Simulation summary

amorphous HfO2 with 6.7 OH per nm², surface Hf atom (bonded to 7 O; 2.5 Å below the adsorbate-free surface's top heavy atom) beside intact adsorbed AlMe3, coverage 0.84 per nm² by r2SCAN+rVV10 (remark: one small patch, and a learned potential made the glass; a bond of the surface opens) -> smallest bond length d(Hf–O) 1.99 Å, maximum bond distance r_max(Hf–O) 2.64 Å
clean (010)-oriented NiSi surface (Pnma convention, b shorter than a and c), C atom (bonded to 3 H and Zn) of intact adsorbed ZnMe2, adsorption density 0.89 nm⁻² by PBEsol ΔSCF on r2SCAN+rVV10 geometries (remark: its lab check passed, but had no case like this; the thin slab distorts; the surface is metastable, as it has a lower form; at best metastable, as a reacted form is lower) -> C 1s binding energy (referenced to the Fermi level, calibrated to one measured line) 282.88 eV